Calculated properties

With ωB97M-V//ωB97X-D3(BJ), we obtain for the gas-phase dissociative electron attachment e⁻ + BF3(NCMe) → BF3⁻ + MeCN (NCMe: acetonitrile) (remark: not checked against measurements) a thermochemical threshold energy at 0 K of 0.89 eV.

Calculations on an O atom (bonded to 2 Si at 1.61 to 1.68 Å with an angle of 131°; 3.1 Å from the defect's centre; 1.5 Å into the amorphous SiO2 from the interface) at a Si dangling bond (backed by three Si, a centre of the Pb family) (charge -1; 0.7 Å into the Si from the interface) in a stack of SiO<sub>2</sub>/Si(001) stack (structure 3) with HSE06 ΔSCF (remark: atoms' shifts narrowly missed their lab check; one small model of the interface) yield a core-level O 1s binding-energy shift (relative to the same atom without the defect) of -0.71 eV.

Calculations on Hf2Ag [I4/mmm] (r2SCAN structure) with HSE06 yield a product ρλ of resistivity and mean free path (constant mean free path, along a) of 19.1 ×10⁻¹⁶ Ω m², a product ρλ of resistivity and mean free path (constant mean free path, along c) of 29.3 ×10⁻¹⁶ Ω m² and a product ρλ of resistivity and mean free path (constant mean free path, from the conductivity's mean over directions) of 21.6 ×10⁻¹⁶ Ω m².

Calculations on molybdenum at the aluminum position in Al<sub>7</sub>ScN<sub>8</sub> [#8] (ordered-alloy cell, site 2a, N coordination number 4, mean interatomic distance to these N atoms 1.91 Å) with DD-RSH-CAM yield a zero phonon line (electron capture at charge +2) of 3.83 eV, a relaxation energy (electron capture at charge +2) of 0.80 eV, a mean phonon energy (electron capture at charge +2) of 93 meV, a lower bound on the Huang Rhys factor (electron capture at charge +2) of 8.6, a classical barrier to nonradiative capture (electron capture at charge +2) of 2.86 eV and an emission peak if radiative (electron capture at charge +2) of 3.03 eV.

With detailed balance with unit sticking on rev-vdW-DF2, we obtain for BHI2 on the (110) surface of molybdenum (remark: this method missed its lab check on binding energies; some starts fell apart, so it may be short-lived) a log10 of the desorption rate constant in s⁻¹ (200 °C) of 2.4, a log10 of the desorption rate constant in s⁻¹ (300 °C) of 4.9 and a log10 of the desorption rate constant in s⁻¹ (400 °C) of 6.5.

With r2SCAN molecular dynamics, we obtain for one impact of a neutral 56 eV Ar atom on (0001) face of graphite (incidence: normal, impact parameters: 0.70 Å and 0.72 Å (two first-layer C atoms), slab temperature: 0 K, depth origin: topmost host atom, positive downward) (remark: the total energy wasn't well conserved; one trajectory, not a mean) a gain in potential energy (at 0.8 fs) of -0.02 eV, a gain in potential energy (at 4.7 fs) of 0.31 eV, a gain in potential energy (at 8.7 fs) of 3.05 eV, a gain in potential energy (at 13 fs) of 13.50 eV, a gain in potential energy (at 17 fs) of 24.68 eV and a gain in potential energy (at 18.2 fs) of 25.73 eV.

Calculations on the S interstitial defect inside an unsupported 2H-MoS<sub>2</sub> monolayer with 4% in-plane biaxial tensile strain with rev-vdW-DF2 (remark: the same atoms are lower as another defect; not checked against measurements) yield a binding energy of the free neutral atom to the sheet (positive if bound) of -0.98 eV.

With DD-PBE0 on HSE06 geometries, we obtain for a vacancy–titanium defect pair (V<sub>C</sub>–Ti<sub>Si</sub>) in 4H-silicon carbide [#186] (4H polytype, charge +1, spin 1/2, on the hexagonal site of C and the quasi-cubic site of Si, about Cs symmetry, nucleus: C with 4 Si at 1.88 to 1.90 Å, 5.74 Å from the atom with the most spin) an isotropic ¹³C hyperfine coupling a of 7.88 MHz, an axial ¹³C hyperfine coupling b (A∥ = a + 2b) of 1.28 MHz and a net spin on the atom (in its Voronoi cell) of 0.012 electrons.

With r2SCAN+rVV10 on r2SCAN geometries, we obtain for the recoil ejection of Cl from the surface of pristine Si(100) in the p(2×2) buckled-dimer reconstruction after an uptake of 5.1 HCl nm⁻² (Cl knocked outward at 0° to the surface normal, no atom higher, 1 Cl-Si bond to the substrate, 1.18 nm² supercell at 0 K) (remark: the same calculation in r2SCAN missed its lab check on differences between elements' cohesive energies) a frozen-atom removal energy (to take neutral Cl far away with every atom frozen) of 4.30 eV.

Calculations on Mg on Zn's site next to interstitial O in InGaZnO4 [P2/m] (Ga and Zn ordered in rows, charge +1, spin 1/2, about Cs symmetry, nucleus: Mg with 6 O at 1.97 to 2.13 Å, part of the defect, 2.12 Å from the atom with the most spin) with HSE06 (remark: the isotropic part lacks core polarization) yield an isotropic ²⁵Mg hyperfine coupling a of 2.38 MHz and an axial ²⁵Mg hyperfine coupling b (A∥ = a + 2b) of -0.25 MHz.

Calculations on the reaction Cu(PMe3)* + PMe3(g) → Cu(PMe3)2* at a top Cu atom (originally bonded to 4 Cl) on CuCl<sub>2</sub>(001) surface (1.67 nm² slab cell) with HSE06-D3(BJ)//r2SCAN+rVV10 (remark: not checked against measurements; a lower magnetic state may exist; a state may be metastable; a structure isn't fully relaxed; another spin state is close in energy; includes a change of distant moments; its electronic state is in doubt) yield a reaction energy of the ligand's uptake of -0.59 eV.

With r2SCAN with semicore states, we obtain for an O atom (bonded to 1 In and 3 Zn at 1.94 to 2.12 Å) (the 2nd highest in coupling of 3 such) in amorphous indium zinc oxide with an atomic In:Zn ratio of 1:2 (pristine structure from quench run 1) (remark: such values missed their lab check; a learned potential made the glass; the sign means little, as η is near 1) a quadrupole coupling C_Q of ¹⁷O of -1.65 MHz.

Calculations on an ordered monolayer of the silanetriol C6H3F5O3Si (O-H* + R-Si(OH)3 → O-Si(OH)2R* + H2O, R = pentafluorophenyl) on hydroxylated α-cristobalite SiO<sub>2</sub>(101) with 4.9 OH/nm² as single silanols (molecular coverage 2.45 nm⁻², 1 per periodic cell) with r2SCAN+rVV10 on rev-vdW-DF2 geometries (remark: this kind of calculation missed its lab check; such changes were mostly too negative; the silanes aren't cross-linked) yield a change in work function on coating (the step in the vacuum level, with no band bending) of 0.63 eV.

Calculations on the gas-phase dissociation Ca(OH) → Ca + OH with ωB97M-V//ωB97X-D3(BJ) (remark: not checked against measurements) yield a bond dissociation energy at 0 K of 3.91 eV.

Calculations on Si substituting for Mo at the (112)[1-10] symmetric tilt grain boundary in C11b MoSi2 (2.44 solute atoms per nm²) with LAK + Landauer transport (remark: the same calculation in r2SCAN missed its lab check on pure metals' clean boundaries; may not be converged; sensitive to the cell, as the crystal has few channels) yield a specific resistance added to the clean boundary's of -4.4 fΩ m², a specific resistance of 12.0 fΩ m², a mean electron reflection probability of 58.3 % and a Landauer conductance per area of 0.04854 ×10¹⁵ S/m².

With r2SCAN, we obtain for Ta on Al's site in CuAu-ordered GaAlAs2 [P-4m2] (an ordered alloy) a distance from the Ta atom to its nearest neighbour, As (charge +1) of 2.51 Å, a displacement of the Ta atom from the lattice site (charge +1) of 0.02 Å, a distance from the Ta atom to its nearest neighbour, As (charge 0) of 2.53 Å and a displacement of the Ta atom from the lattice site (charge 0) of 0.02 Å.

Calculations on the gas-phase dissociation TaMe4 → TaMe3 + CH3 with CCSD(T)//ωB97X-D3(BJ) (remark: not checked against measurements; a structure keeps a stray imaginary mode; a ground state's spin is unsure) yield a bond dissociation energy at 0 K of 2.99 eV.

Calculations on the Rh(001)/w-AlN(0001)/Rh(001) capacitor in short circuit (8 cation layers thick, fcc Rh strained to match the film, abrupt interfaces, single domain) with r2SCAN+rVV10 (remark: not checked against measurements) yield a lower principal strain of the electrode to fit the film (positive if tensile) of -3.7 % and a higher principal strain of the electrode to fit the film (positive if tensile) of 0.1 %.

Calculations on the gas-phase dissociative electron attachment e⁻ + HfOF2 → HfOF⁻ + F with r2SCAN-D4//ωB97X-D3(BJ) (remark: not checked against measurements) yield a thermochemical threshold energy at 0 K of 4.72 eV.

With r2SCAN+rVV10, we obtain for the reaction SiMe3(NMe2) → C5H14NSi* + H* (by C-H scission, on the surface's metal atoms; SiMe3(NMe2) = (dimethylamino)trimethylsilane) on (2×1)-O/W(110) with 1/2 ML of O at 3-fold sites (in-plane cell area 1.13 nm²) (remark: not checked against measurements) a reaction energy (from the separated reactants to the adsorbed products, with the surface annealed) of -0.62 eV.

With RPBE//rev-vdW-DF2, we obtain for the reaction Ti(CH3)Cl2* + AlH3Cl* → TiH(CH3)Cl2* + AlH2Cl* on Al-terminated Al3Ti(110) an activation barrier from the separately adsorbed reactants of 0.33 eV.

Calculations on the gas-phase reaction SiI3CH3 → CH3 + SiI3 with optB88-vdW//PBE0-D3(BJ) (remark: not checked against measurements) yield a reaction enthalpy at 298 K of 321.9 kJ/mol.

With HSE06, we obtain for B2 RuSc (after r2SCAN structural relaxation) a ballistic conductance per area (across the (001) plane) of 0.916 ×10¹⁵ S/m², a ballistic conductance per area (across the (110) plane) of 1.05 ×10¹⁵ S/m² and a ballistic conductance per area (across the (111) plane) of 1.10 ×10¹⁵ S/m².

With HSE06-D3(BJ)//r2SCAN+rVV10, we obtain for HfCl4 adsorbed on a full inhibitor layer of ethanol (bound by EtOH + OH* → C2H5O* + H2O; 5.9 per nm²) on amorphous HfO<sub>2</sub> with 6.7×10¹⁴ OH/cm² (in-plane cell area 1.19 nm²) (remark: not checked against measurements; one patch of a glass that a learned potential made) a molecular adsorption energy (negative if bound) of -0.75 eV.